- Ca2SnO2S2 in C2/m, electrons: HSE06 + spin-orbit coupling Seebeck coefficient at 300 K (doping 1e+18 per cm³) -620 μV/K, Seebeck coefficient at 300 K (doping 1e+19 per cm³) -422 μV/K, Seebeck coefficient at 300 K (doping 1e+20 per cm³) -230 μV/K, Seebeck coefficient at 300 K (doping 1e+21 per cm³) -67 μV/K